Computed values

| Crystal | Space group | Case | Theory | Remark | top zone-centre optical mode [cm-1] |
|---|---|---|---|---|---|
| IrAsTe | Pmn2_1, #31 | +1% (100) biaxial strain | SevenNet-0 (machine-learned potential) | without LO-TO splitting | 209 |
| Zr2ZnAl | Cmmm, #65 | - | DFT (PBEsol) | without LO-TO splitting | 321 |
| HfSSe | P3m1, #156 | - | r2SCAN+D3(BJ) | without LO-TO splitting | 324 |
| K2AuP | Cmcm | - | DFT (PBEsol) | without LO-TO splitting | 321 |
| Sn4HgPbS2Te4 | Cm, #8 | - | PET-OMat-S (machine-learned potential) | without LO-TO splitting | 229 |
| ordered AlAs0.2Sb0.8 | R3m, #160 | -1.6% (0001) biaxial strain | DFT (PBEsol) | without LO-TO splitting | 359 |
| ordered In0.5Al0.5Sb | Pmmn, #59 | - | r2SCAN meta-GGA | without LO-TO splitting | 230 |
| H3SBr | R3m, #160 | uniaxial [1-100] strain of +3% | PET-OMat-S+D3(BJ) (machine-learned potential) | without LO-TO splitting | 2106 |